Computed values

HSE06 on r2SCAN geometries predicts that an In atom (with a share of the trapped electrons; neighbours O at 2.27, 2.27, 2.29 and 2.40 Å; nearest metal Zn at 2.68 Å; 1.6 Å from the defect) at an O vacancy (charge 0; the missing O was bonded to 1 In and 3 Zn; nearest metals Zn at 1.6 Å, In at 1.6 Å, Zn at 2.3 Å, Zn at 3.0 Å and Zn at 3.1 Å) in amorphous InGaZnO4 with a low mass density of 4.75 g cm⁻³ (remark: such values missed their lab check, which had only other elements; a learned potential made the glass; includes a lasting rearrangement of the glass) has a quadrupole coupling constant C_Q of ¹¹⁵In of -212 MHz and a quadrupolar asymmetry parameter ηQ of 0.26.